We ran r²SCAN on the Ag interstitial in alpha-aluminum oxide (energetically preferred configuration in each charge state) (remark: the same atoms are lower as another defect; not checked against measurements) and found that its relaxation volume of the defect with charge +1, electron chemical potential at the VBM is 18.9 Å^3, its relaxation volume in charge state +1 with the Fermi level at the conduction band minimum is 26.9 Å^3, its change in formation energy per unit tensile biaxial strain in the (001) plane for charge state +1 with the Fermi level at the valence band maximum is -286 meV/% and its first derivative of the defect formation energy with respect to tensile strain, [100] uniaxial stress, q = +1, Fermi level pinned at the top of the valence band is -101 meV/%.
We ran r²SCAN on a pair made of substitutional Zr on the Si site and an O self-interstitial in α-quartz silicon dioxide (#154) (energetically preferred configuration in each charge state) (remark: not checked against measurements) and found that its Ω_rel at q = 0 is 31.1 Å^3, its dE_f/dε for biaxial strain in the (001) plane, tension positive, q = 0 is -108 meV/%, its dE_f/dε for uniaxial stress ∥ [100] (ε > 0 in tension, q = 0, min. over orientations) is -68 meV/% and its strain derivative of the defect formation energy for uniaxial stress along [100] (tensile strain positive), charge state 0, maximum over defect orientations is -20 meV/%.
We ran HSE on a pair made of substitutional Al on the Sn site and substitutional Ga on the Sn site in rutile stannic oxide (energetically preferred configuration in each charge state) (remark: not checked against measurements) and found that its relaxation volume of the defect with charge -1, electron chemical potential at the VBM is -10.7 Å^3 and its relaxation volume in charge state -1 with the Fermi level at the conduction band minimum is -19.5 Å^3.
When S interstitial migration in titanium disilicide (TiSi₂) (#63) (S kick-out mechanism on the Si sublattice, rate-limiting saddle for three-dimensional diffusion, 5 Si and 2 Ti around S, host Si relaxed off-site) is calculated with r²SCAN (remark: rough, from a coarse k-mesh), the trace of the relaxation volume tensor is 26.2 Å^3.
We ran HSE on a pair made of substitutional Si on the Zr site and substitutional Si on the Zr site in m-zirconium dioxide (energetically preferred configuration in each charge state) (remark: not checked against measurements) and found that its Ω_rel at q = 0 is -7.6 Å^3, its dE_f/dε for biaxial strain in the (001) plane, tension positive, q = 0 is 368 meV/% and its strain derivative of the defect formation energy under uniaxial tension along [100], charge state 0 is 136 meV/%.
When a pair made of substitutional Sc on the Hf site and substitutional W on the Hf site in m-hafnia (energetically preferred configuration in each charge state) is calculated with r²SCAN (remark: not checked against measurements), the relaxation volume of the defect with charge -1, electron chemical potential at the VBM is -1.3 Å^3 and the relaxation volume in charge state -1 with the Fermi level at the conduction band minimum is -2.2 Å^3.
When S trapped at a vacancy of W in WSi2 (I4/mmm) (S next to 5 Si) is calculated with r²SCAN (remark: rough, from a coarse k-mesh), the trace of the relaxation volume tensor is 7.1 Å^3.
We ran GGA-PBEsol on the C interstitial in sinoite (disilicon dinitride oxide) (lowest-energy state along the hop path) (remark: a rival form or path lies close; not checked against measurements) and found that its relaxation volume of the defect with charge -2, electron chemical potential at the VBM is 13.7 Å^3 and its relaxation volume in charge state -2 with the Fermi level at the conduction band minimum is -7.1 Å^3.
When a pair made of Be at a substitutional site and Mg at a substitutional site in carbon (C) (#227) (energetically preferred configuration in each charge state) is calculated with HSE, the Ω_rel at q = 0 is 10.4 Å^3, the dE_f/dε for biaxial strain in the (001) plane, tension positive, q = 0 is -537 meV/%, the dE_f/dε for uniaxial stress ∥ [110] (ε > 0 in tension, q = 0, min. over orientations) is -304 meV/% and the strain derivative of the defect formation energy for uniaxial stress along [110] (tensile strain positive), charge state 0, maximum over defect orientations is -228 meV/%.
We ran r²SCAN on interstitial C next to a vacancy of Zr in ZrAl (Cmcm) (in a hole beside the vacant site) and found that its ΔV_rel, 192-site supercell is -2.0 Å^3, its distance from the point-defect atom to the closest aluminum atom is 2.05 Å and its C defect to vacant-site-center distance is 3.78 Å.
When Cd at a substitutional site in diamond-cubic germanium (energetically preferred configuration in each charge state) is calculated with r²SCAN, the relaxation volume of the defect with charge -1, electron chemical potential at the VBM is 11.1 Å^3, the relaxation volume in charge state -1 with the Fermi level at the conduction band minimum is 3.6 Å^3, the change in formation energy per unit tensile biaxial strain in the (001) plane for charge state -1 with the Fermi level at the valence band maximum is -65 meV/%, the dE_f/dε for uniaxial stress ∥ [110] (ε > 0 in tension, q = -1, EF = E_VBM, min. over orientations) is -57 meV/% and the upper limit over orientations of the formation energy vs. tensile strain slope, uniaxial stress along [110], charge -1, Fermi energy at the valence band edge is -7 meV/%.
When a pair made of substitutional C on the P site and substitutional S on the P site in zincblende indium(III) phosphide (energetically preferred configuration in each charge state) is calculated with r²SCAN, the Ω_rel at q = 0 is -20.6 Å^3, the (dE_f/dε_∥)_min over orientations, (001) biaxial strain, tension positive, q = 0 is 76 meV/%, the (dE_f/dε_∥)_max over orientations, (001) biaxial strain, tension positive, q = 0 is 82 meV/%, the dE_f/dε for uniaxial stress ∥ [110] (ε > 0 in tension, q = 0, min. over orientations) is 34 meV/% and the strain derivative of the defect formation energy for uniaxial stress along [110] (tensile strain positive), charge state 0, maximum over defect orientations is 42 meV/%.
When substitutional Fe on the Al site in zincblende aluminum arsenide (energetically preferred configuration in each charge state) is calculated with DD-r²SCAN (remark: not checked against measurements), the relaxation volume of the defect with charge -1, electron chemical potential at the VBM is 1.9 Å^3, the relaxation volume in charge state -1 with the Fermi level at the conduction band minimum is 4.9 Å^3, the change in formation energy per unit tensile biaxial strain in the (001) plane for charge state -1 with the Fermi level at the valence band maximum is -10 meV/% and the first derivative of the defect formation energy with respect to tensile strain, [110] uniaxial stress, q = -1, Fermi level pinned at the top of the valence band is -5 meV/%.
When a pair made of substitutional C on the N site and substitutional Mg on the Si site in beta-silicon nitride (#176) (energetically preferred configuration in each charge state) is calculated with DD-r²SCAN (remark: not checked against measurements), the Ω_rel at q = 0 is 9.4 Å^3.
When a pair made of substitutional Zn on the Ga site and the H interstitial in 3C-gallium(III) phosphide (energetically preferred configuration in each charge state) is calculated with r²SCAN (remark: the pair may not be bound; not checked against measurements), the relaxation volume of the defect with charge -2, electron chemical potential at the VBM is 2.4 Å^3, the relaxation volume in charge state -2 with the Fermi level at the conduction band minimum is 8.5 Å^3, the (dE_f/dε_∥)_min over orientations, (001) biaxial strain, tension positive, q = -2, EF = E_VBM is -18 meV/%, the upper bound over defect orientations of the formation energy change per unit tensile biaxial strain in the (001) plane, charge -2, Fermi level at VBM is -14 meV/%, the dE_f/dε for uniaxial stress ∥ [110] (ε > 0 in tension, q = -2, EF = E_VBM, min. over orientations) is -14 meV/% and the upper limit over orientations of the formation energy vs. tensile strain slope, uniaxial stress along [110], charge -2, Fermi energy at the valence band edge is 0 meV/%.
When Br interstitial migration in Ru₂Al₃ (#139) (at the highest saddle for in-plane diffusion in (001), Br coordinated by 5 Al and 1 Ru, host Ru displaced off lattice sites) is calculated with r²SCAN (remark: rough, from a coarse k-mesh), the trace of the relaxation volume tensor is 31.2 Å^3.